monoclinic ZrO2 [P21/c] (temperature: 300) was studied in Boltzmann equation in PET-OMAD (on a structure that the potential relaxed and DFT didn't), where its MLIP-BTE mean free path Λ_50 at 50% thermal conductivity accumulation at 300 K equals 17.4 nm.
Within DFT-r2SCAN, GdMn₂H₆ [F4̄3m] is found to have a calculated density of 6.04 g/cm^3, a decomposition energy (negative if stable) of -30 meV atom⁻¹ and a cohesive energy per atom of 3.08 eV atom⁻¹.